With DD-PBE0 on HSE06 geometries, we obtain for Nb_{Hf}–Ca_{Hf} in monoclinic hafnium dioxide (space group P21/c) (charge -2, spin 1/2, about C1 symmetry, nucleus: Hf with 7 O at 2.06 to 2.26 Å, 3.44 Å from the atom with the most spin) (remark: hardly checked against measurements for such a metal; the isotropic part lacks core polarization) an isotropic component of the ¹⁷⁷Hf hyperfine tensor of 8.20 MHz and an axial part (A∥ − A_iso)/2 of the ¹⁷⁷Hf hyperfine tensor of -0.17 MHz.